Calculated properties

Sb at an Ta site in a-Ru50Ta50, averaged over sites / DFT-r2SCAN (remark: not checked against measurements; a learned potential made the glass; only 2 sites gave a value; sites were chosen for an easy hop of the host's atom) / barrier to hop into a neighbouring Ta vacancy 0.42 eV
Ge at an Ta site in a-Ta50N32O18, averaged over sites / DFT-r2SCAN (remark: not checked against measurements; a learned potential made the glass; some hops end in hardly any well; sites were chosen for an easy hop of the host's atom) / barrier to hop into a neighbouring Ta vacancy 2.04 eV
Be on Ta's site in amorphous Ta50C25N25, mean over sites / RPBE on r2SCAN geometries (remark: not checked against measurements; a learned potential made the glass; only 2 sites gave a value; sites were chosen for an easy hop of the host's atom) / barrier to hop into a neighbouring Ta vacancy 0.44 eV